DFT results

According to r²SCAN + Landauer transport, B at the (10-13)[1-210] symmetric tilt grain boundary in hcp Ru (interstitial, 4.5 solute atoms per nm²) (remark: this method missed its lab check on pure metals' clean boundaries; may not be converged) has a ΔγGB (specific resistance change from the clean GB) of 0.050 fΩ m², a resistance–area product (RA) of 0.369 fΩ m², an average electron reflection coefficient of 39.3 % and a Landauer–Büttiker conductance per unit area of 1.066 ×10¹⁵ S/m². At the HISS + transition-state theory with r²SCAN prefactors level, an O vacancy in amorphous InGaZnO4 of low density (4.75 g/cm³) (168-atom sample no. 5) (remark: a learned potential made the glass; not checked against measurements; the highest saddle's energy is only estimated; corrected for the glass's own relaxation) shows a lg(D / cm² s⁻¹) at 100 °C, Fermi level at EC, with trapping at charge 0 of -34.9, a lg(D / cm² s⁻¹) at 200 °C, Fermi level at EC, with trapping at charge 0 of -27.7, a lg(D / cm² s⁻¹) at 300 °C, Fermi level at EC, with trapping at charge 0 of -23.0 and a lg(D / cm² s⁻¹) at 400 °C, Fermi level at EC, with trapping at charge 0 of -19.7. At the ωB97M-V/C-PCM//B3LYP-D4 level, Si-N bond scission by aqueous H3PO4 in SiF3-N(SiH3)2 (a model cluster for Si3N4) (3 additional explicit water molecules, 1 M etchant, associative mechanism) (remark: this method missed its lab check) shows a reactant-complex free energy at 25 °C, referenced to the free reactants of 26.3 kJ mol⁻¹, a ΔG_TS1 relative to the sum of the isolated reactants (Si–O bond making, T = 25 °C) of 27.6 kJ mol⁻¹, a relative free energy ΔG of the adduct IM1 at 25 °C (separated reactants taken as zero) of 24.1 kJ mol⁻¹, a Gibbs free energy of the second transition state (H transfer) relative to the separated reactants at 25 °C of 47.8 kJ mol⁻¹, a relative free energy at 25 °C of the adduct formed as the second intermediate, with the sum of the isolated reactants set to zero of 19.2 kJ mol⁻¹ and a free energy of the third transition state (Si-N bond breaking) with respect to the isolated reactants at 25 °C of 31.0 kJ mol⁻¹. At the CCSD(T)//ωB97X-D3(BJ) level, gaseous SeH (name: selenium monohydride) shows an AEA of 2.13 eV. At the r²SCAN+rVV10 level, one He atom in phosphosilicate glass with one P to eight Si (modelled as Si32P4O74) (at one cell's bottleneck, in a ring of 12 Si, 1 P and 13 O atoms, centred 2.22 Å from the nearest atom of the undisturbed glass, closest contact He to O 2.33 Å) (remark: not checked against measurements; the glass is a bond-switching model) shows a permeation barrier (highest point on the lowest-barrier path through the glass, relative to the free gas) of 0.20 eV, a migration barrier from the lowest-energy site to the highest saddle point on the most favorable path through the glass of 0.24 eV and a zero-point vibrational energy correction to the permeation barrier height of 0.04 eV. At the DD-PBE0 on HSE06 geometries level, the Co_Zn defect in wurtzite zinc oxide (charge +1, spin 2, about Cs symmetry, nucleus: O with 1 Co at 1.89 Å and 3 Zn at 2.02 to 2.03 Å, 1.89 Å from the atom with the most spin, mean of 3 alike) shows a ¹⁷O Fermi contact term of -14.6 MHz, an anisotropic ¹⁷O hyperfine coupling constant b (A∥ = a + 2b) of -3.71 MHz and a Voronoi spin population of the atom of 0.189 electrons. At the scalar-relativistic r²SCAN level, an isolated pair of neutral Na and Pd atoms (lowest electronic state found, positive if the Pd end is positive) shows a dipole moment at R = 0.5 Å of 2.37 D, a dipole moment at R = 0.6 Å of 0.44 D, a dipole moment at R = 0.7 Å of -1.06 D, a dipole moment at R = 0.8 Å of -1.41 D, a dipole moment at R = 0.9 Å of -1.31 D and a dipole moment at R = 1 Å of 2.70 D. According to r²SCAN+rVV10, wurtzite AlN with Mg on 16.7% of the cation sites and Ta on 8.33% of the cation sites ((0001) film at 0% biaxial strain, one quasi-random Al36Mg8Ta4N48 cell, lowest unconstrained path found for polarization reversal in 48 formula units) has a volume per cation at the transition state of 22.26 Å³, an axial ratio c/a at the transition state of 1.599 and a calculated band gap (at the transition state) of 2.21 eV. At the PBEsol ΔSCF on r²SCAN+rVV10 geometries level, an O atom (in ClMoO2; bonded to Mo, and to Pt of the surface) of the adsorbed product of the step MoO2Cl2 → MoO2Cl* + Cl* on bare Pt(111) (coverage 0.94 per nm²) (remark: not checked against measurements; the program warned about the relaxation's electronic state; the product may have lower forms) shows a ΔBE(O 1s) vs. O bonded to Mo in MoO2Cl2(g) (adsorbate-free surface work function Φ added) of -2.64 eV. According to PBEsol on HSE06 geometries, the Ag_i defect in low quartz (silica) (charge +2, spin 1/2, about C2 symmetry, nucleus: Ag with 6 O at 2.06 to 2.50 Å, part of the defect and with the most spin) has a Voronoi spin population of the atom of 0.425 electrons. According to DFT-r2SCAN, a Zn atom (bonded to 4 O; 2.50 Å from the defect) at interstitial H (charge +1; as a hydroxyl; nearest metals Zn at 2.5 Å, In at 2.6 Å, Zn at 2.6 Å, Zn at 2.6 Å and Zn at 2.6 Å) in amorphous ternary oxide containing indium and zinc in a mole ratio of 1 to 3 (remark: such values missed their lab check; a learned potential made the glass) has a ⁶⁷Zn NMR quadrupolar coupling parameter C_Q of -22.6 MHz and an electric-field-gradient (EFG) asymmetry η of 0.66. At the DFT-HSE06 level, interstitial As diffusion in HZO [#7] (an ordered alloy, path: the lowest for long-range travel along one line, charge -1) (remark: a rival form or path lies close; not checked against measurements) shows a minimum eigenvalue of ΔPij = Pij(saddle) − ⟨Pij(ground state)⟩, averaged over orientations, P being the elastic dipole tensor (positive for expansion) of -18.0 eV, a middle eigenvalue of ΔP = P_saddle − ⟨P_ground state⟩, with ⟨ ⟩ the average over orientations (positive for lattice expansion) of -1.1 eV and a maximum eigenvalue of the elastic dipole difference P_saddle − ⟨Pgs⟩, with ⟨ ⟩ the average over orientations (positive = expansive) of 8.4 eV. At the DFT-r2SCAN level, an In atom (bonded to 5 O at 2.09 to 2.19 Å) in amorphous In-Zn oxide (In:Zn = 1:1) (defect-free, quenched sample 3) (remark: such values missed their lab check, which had only other elements; a learned potential made the glass; the sign means little, as η is near 1) shows a ¹¹⁵In C_Q of 142 MHz and an electric-field-gradient (EFG) asymmetry η of 0.90. According to PBE0-D3(BJ)//ωB97X-D3(BJ), e + VI → V+ + I- + e (ion-pair production, gas phase) (remark: not checked against measurements) has a thermochemical reaction threshold ΔE(0 K) of 6.82 eV. At the RPBE level, a regular Si-N bond near the interface of nitrided SiO2 on 4H-SiC(11-20) (0.8 Å into the 4H-SiC from interface 1, total charge 0, reaction: among the atoms of Si-N + H2O, a step that breaks Si-O and O-H and forms Si-O, Si-O and N-H) (remark: one path at one site in one model; not checked against measurements) shows a relative energy of the initial state (zero: separated neutral site and H2O gas molecule) of 0.81 eV and a ΔEFS vs. neutral site + H2O(g) of 1.44 eV. At the ωB97M-V//r²SCAN+rVV10 level, the ligand transfer F* + BCl3 → Cl* + BFCl2, which hands Cl to a top Al atom (originally bonded to 5 F) on 5-coordinate surface site on α-AlF3(01-12) (simulation cell with a 1.92 nm² cross-section parallel to the surface) (remark: r2SCAN+rVV10 missed its lab check on barriers; a lower path may exist; the saddle may be that of another motion) shows an activation energy from the adsorbed state of 0.44 eV, an ETS − E_separated reactants of -0.63 eV and a reverse reaction barrier with the products still adsorbed of 0.01 eV.